Calculated properties

crystal & case & functional & remark & ¹¹⁵In isotropic hyperfine constant [MHz] & ¹¹⁵In dipolar hyperfine coupling T (A∥ = A$_{iso}$ + 2T) [MHz] \\
\hline
cubic indium(III) oxide & O-Ga pair (O$_{i}$–Ga$_{In}$), charge +1, spin 1/2, on the In site with 6 O at a mean 2.19 Å, about C1 symmetry, nucleus: In with 5 O at 2.07 to 2.20 Å, 2.96 Å from the atom with the most spin & HSE06 & the isotropic part lacks core polarization & -9.24 & 2.63 \\